Calculated properties

Within rVV10, ZrMo2Se4Te2 (Cm) is found to have a volume of 24.4 Å^3/atom.

Within optB88-vdW, tetragonal CSe2 (P42/mnm) (at 4.5 GPa) is found to have a frequency of the lowest Γ-point optical mode (negative values denote imaginary frequencies) of 58.85 1/cm.

Within DFT-LDA, orthorhombic SrLi4P2 (Cmmm) is found to have a ΔH_f of -0.69 eV/atom.

Within r²SCAN, monoclinic Sr4Ca2SnGeSe8 (C2/m) (+2.4% [001]/[010] shear strain) (remark: doubtful) is found to have a m_e* of 0.32 m0.